DFT results

| Compound | Space group | Method | PBEsol E<sub>g</sub> of the non-f bands at the Hubbard-I valence [eV] |
|---|---|---|---|
| Sm<sub>3</sub>Ru<sub>4</sub>Ge<sub>13</sub> | #223 | PBEsol | 0.0 |